Computed values

We ran r2SCAN on the recoil ejection of Cl from the surface of initially bare Ru(0001), then modified (added Cl: 11.9 per nm²) (kick along the outward normal to the Cl atom, which has 1 Cl-Ru bond to the surface and is outermost, 0.76 nm² cell at 0 K) and found that its length of its Cl-Ru bond to the surface (before the kick) is 2.33 Å, its Bader charge of the kicked Cl (before the kick) is -0.44 e and its mean Bader charge of the Ru bonded to it (before the kick) is 0.22 e.